DFT results

wurtzite CdS, nitrogen interstitial defect (N_i) / r2SCAN+rVV10 with HSE06 band edges (remark: a lower state may be missing; such peaks were too low in GaN) / emission peak if radiative (hole capture at charge 0) 0.65 eV
amorphous Ta2O5 with 4.7 OH per nm², MoCl5 adsorbed on a full inhibitor layer of acetylacetone (enol) (bound by Hacac + OH* → C5H7O2* + H2O; 3.1 per nm²), 1.27 nm² cell, gas at 10 Pa / transition-state theory on r2SCAN+rVV10 (remark: not checked against measurements; one patch of a glass that a learned potential made; the slab has a lower form; with estimated vibrations) / log10 of the equilibrium fractional coverage by the intact molecule, ignoring reactions (400 °C) -5.8
bare TiN(100), bis(ethylbenzene)molybdenum adsorbed on a full inhibitor layer of acetic acid (bound by AcOH → C2H3O2* + ½ H2; 5.6 per nm²), 1.78 nm² cell / r2SCAN+rVV10 (remark: not checked against measurements) / molecular adsorption energy (negative if bound) -0.60 eV
InGaZnO4 (amorphous, low density, 5.24 g/cm³), O atom (bonded to 2 Ga and 1 Zn; 1.83 Å from the defect) at interstitial H (charge +1; as a hydroxyl; nearest metals In at 2.6 Å, Zn at 2.6 Å, Ga at 2.7 Å, In at 2.8 Å and Zn at 2.8 Å) / r²SCAN (remark: not checked against measurements; a learned potential made the glass; without the cell's charged background, about 0.2 eV higher per unit of positive charge; with the core hole its sign may differ) / initial-state O 1s binding-energy shift (relative to its element's mean in the defect-free film) 0.30 eV / initial-state O 1s binding-energy shift (relative to the same atom without the defect) 0.56 eV
SiO2 (amorphous), reaction Si-O + H2S → Si-SH + H-O of one molecule with one Si-O bond, for one 1.64 Å Si–O bond selected for low product energy, attacked Si coordinated by 4 O, leaving O by 2 Si, Si–O–Si angle 128° / r2SCAN+rVV10 (remark: a learned potential made the glass) / zero-point correction to the energy of the molecule beside the bond before it reacts (relative to the free gas and the empty glass) 0.07 eV / zero-point correction to the transition-state energy (relative to the free gas and the empty glass) -0.01 eV / zero-point correction to the reaction energy (from the free gas and the empty glass) 0.15 eV
wurtzite AlN in P63mc, P on Al's site, charge +1, spin 1/2, about Cs symmetry, nucleus: Al with 4 N at 1.86 to 1.93 Å, 3.15 Å from the atom with the most spin, mean of 2 alike / HSE06 (remark: this charge is never the stable one) / quadrupole coupling eQVzz/h of ²⁷Al 5.42 MHz / field-gradient asymmetry η 0.61 / net spin on the atom (in its Voronoi cell) 0.015 electrons / net s spin on the atom (in its PAW sphere) 0.003 electrons / net p spin on the atom (in its PAW sphere) 0.004 electrons / net d spin on the atom (in its PAW sphere) 0.002 electrons
(111)-oriented silicon in which every top surface atom carries one H atom, etch step (*Si)3Si• + CH3F(g) → (*Si)3SiF + CH3(g) (the dangling bond taking F from CH3F), 1.15 nm² supercell / r2SCAN+rVV10 / Si-F distance at the transition state (a bond that the reaction forms) 2.01 Å / F-C distance at the transition state (a bond that the reaction breaks) 1.66 Å / lower bound on the transition state's imaginary frequency 716 cm-1
dissociation of adsorbed MoO((CH3)3CN) into adsorbed MoO and adsorbed (CH3)3CN on Mo(110) / RPBE//rev-vdW-DF2 (remark: a ligand is bound by another atom than usual; no saddle, and the path may rise further) / energy of the proposed path's top above the adsorbed reactant 0.33 eV
gamma''-NbNi3 in I4/mmm, r2SCAN structure / PBEsol / mean Fermi velocity 4.71 ×10⁵ m/s
the gas-phase reaction Al(Me-amd)I2 → AlI2 + Me-amd, Me-amd: N,N'-dimethylacetamidinate / a collision-limit estimate on ωB97M(2)//PBE0-D3(BJ) with Lindemann falloff (remark: not checked against measurements) / log10 of an upper bound on the rate constant in s⁻¹ (300 °C, in 100 Pa of N2) -26.3
rutile GeO2 in P42/mnm, Ga on Ge's site, charge -1, no free-carrier scattering, 1e20 defects/cm³ / r2SCAN + T-matrix and Boltzmann transport (remark: this method missed its lab check on dopants that give free carriers; the defect's scattering is probably a little low) / mean phonon-defect scattering rate from the force-constant change alone (1.5 THz) 0.023 ns⁻¹ / mean phonon-defect scattering rate from the force-constant change alone (2 THz) 0.072 ns⁻¹ / mean phonon-defect scattering rate from the force-constant change alone (3 THz) 0.51 ns⁻¹ / mean phonon-defect scattering rate from the force-constant change alone (4 THz) 4.5 ns⁻¹ / mean phonon-defect scattering rate from the force-constant change alone (6 THz) 18 ns⁻¹ / mean phonon-defect scattering rate from the force-constant change alone (8 THz) 23 ns⁻¹
lone Ni adatom at a square-microfaceted A step on Ru(0001) / transition-state theory on PBEsol (remark: the same calculation in r2SCAN+rVV10 missed its lab check on barriers) / rate per path of descending the step by a hop (25 °C) 4.1 s⁻¹ / rate per path of descending the step by a hop (100 °C) 1000 s⁻¹ / rate per path of descending the step by a hop (250 °C) 520000 s⁻¹ / rate per path of descending the step by a hop (400 °C) 1.7e+07 s⁻¹
4H-SiC in P63mc, carbon–phosphorus defect pair (C_Si–P_Si), 4H polytype, charge +1, C1 symmetry, local vibrational mode: the 5th highest of 7, mostly of atoms other than the defect's C and P, in a phonon gap / r²SCAN (remark: its lab check passed, but had no case like this) / isotope shift of the harmonic wavenumber (¹³C in place of ¹²C at the defect's C) -1.5 cm-1
Cs7O in P-6m2, r2SCAN-optimized geometry / PBEsol / product ρλ of resistivity and mean free path (constant mean free path, along a) 66.2 ×10⁻¹⁶ Ω m² / product ρλ of resistivity and mean free path (constant mean free path, along c) 59.4 ×10⁻¹⁶ Ω m² / product ρλ of resistivity and mean free path (constant mean free path, from the conductivity's mean over directions) 63.8 ×10⁻¹⁶ Ω m²
layered hexagonal phase of AlN with a gallium cation fraction of 66.7%, constrained to stay flat, zero external stress, random alloy modelled by one Ga32Al16N48 SQS / r2SCAN+rVV10 / effective coordination number of Ga 3.8 / mean bond length of Ga 1.954 Å / effective coordination number of Al 4.1 / mean bond length of Al 1.929 Å / effective coordination number of N 3.9 / mean bond length of N 1.945 Å
HfO2 in Pca21, carbon–vacancy defect pair (C_O–v_O), charge -1, spin 1/2, on the O site with 3 Hf at a mean 2.10 Å and the O site with 4 Hf at a mean 2.18 Å, about C1 symmetry, nucleus: O with 3 Hf at 2.06 to 2.16 Å, 2.09 Å from the atom with the most spin / HSE06 (remark: this charge is never the stable one; the electron may be partly the host's own) / principal ¹⁷O hyperfine value (smallest in size) -7.14 MHz / principal ¹⁷O hyperfine value (middle in size) -7.48 MHz / principal ¹⁷O hyperfine value (largest in size) -15.6 MHz / core-polarization part of the isotropic ¹⁷O hyperfine coupling 1.90 MHz
splitting of chemisorbed AlH(CH3)2 into adsorbed Al(CH3)2 and a hydrogen adatom on Al-terminated RuAl(100) / r2SCAN+rVV10//rev-vdW-DF2 (remark: the same calculation in rev-vdW-DF2 missed its lab check) / activation barrier from the adsorbed reactant 1.28 eV / energy of the transition state relative to the gas-phase reactant -0.96 eV
gas-phase dissociative electron attachment e⁻ + SiMe(NEt2) → Si(NEt2)⁻ + CH3 / PBE0-D3(BJ)//ωB97X-D3(BJ) (remark: not checked against measurements; a ground state's spin is unsure) / thermochemical threshold energy at 0 K 2.73 eV
Ruddlesden-Popper form of Sr5Ti4O13, (001) film clamped to the lattice of SrVO3, space group Ccce, the ideal Ruddlesden-Popper cell's axes a ≤ b / r2SCAN+rVV10 (remark: this method missed its lab check; r2SCAN+rVV10 missed a lab check of how strain shifts anatase's soft mode) / soft-mode frequency along a 136 cm-1 / soft-mode frequency along b 136 cm-1 / soft-mode frequency along c 180 cm-1 / soft-mode share of the ionic permittivity along a 0.17 / soft-mode share of the ionic permittivity along b 0.17 / soft-mode share of the ionic permittivity along c 0.75
gaseous ZnEt2(thf), name: diethyl(tetrahydrofuran)zinc / ωB97M-V//ωB97X-D3(BJ) / C 2p share of the orbital emptied by vertical ionization 79 % / H 1s share of the orbital emptied by vertical ionization 10 % / C 2s share of the orbital emptied by vertical ionization 6 % / share of the orbital emptied by vertical ionization that lies outside the free atoms' occupied shells 5 % / root-mean-square radius of the orbital emptied by vertical ionization 2.3 Å
Mo solute at the Σ9 (221)[1-10] STGB in fcc Cu, taking the place of copper atoms, 5.21 solute atoms per square nanometre / LAK + Landauer transport (remark: the same calculation in r2SCAN missed its lab check on pure metals' clean boundaries; the solute changed the boundary's structure; may not be converged) / specific resistance added to the clean boundary's 0.747 fΩ m² / specific resistance 1.00 fΩ m² / mean electron reflection probability 53.3 % / Landauer conductance per area 0.5318 ×10¹⁵ S/m²
gaseous AlBr3(py), name: tribromo(pyridine)aluminium / binary-encounter-Bethe (BEB) theory on Hartree-Fock orbitals with an ωB97M-V threshold (remark: not checked against measurements) / total electron-impact ionization cross section at 10 eV 0.0544 Å² / total electron-impact ionization cross section at 12 eV 1.27 Å² / total electron-impact ionization cross section at 15 eV 5.01 Å² / total electron-impact ionization cross section at 20 eV 10.8 Å² / total electron-impact ionization cross section at 30 eV 18.6 Å² / total electron-impact ionization cross section at 50 eV 24.6 Å²
Co(tmeda)Cl2 adsorbed on Co/Si-terminated CoSi(100), tmeda: tetramethylethylenediamine / rev-vdW-DF2 (remark: this method missed its lab check) / adsorption energy (negative if bound) -3.72 eV / formation energy (against Co(s), CH4(g), NH3(g), HCl(g) and H2(g)) 1.43 eV
amorphous 3:1:2 indium-gallium-zinc oxide, Zn atom (neighbours O at 1.93, 1.93, 2.05 and 2.15 Å; nearest metal In at 3.10 Å), non-defective cell, melt-quench realization 3 / HSE06 ΔSCF on r2SCAN geometries (remark: not checked against measurements; a learned potential made the glass) / core-level Zn 2p binding-energy shift (relative to its element's mean in the defect-free film) 0.18 eV